Compound  Symmetry  Theory  Hole deformation potential [eV]
monoclinic Rb₄P₂Se₉  C2/c, monoclinic  strained cells' levels (r2SCAN, without spin-orbit coupling)  0.6
orthorhombic MgCd₂S₃  Imm2, orthorhombic  strained cells' levels (r2SCAN, without spin-orbit coupling)  1.7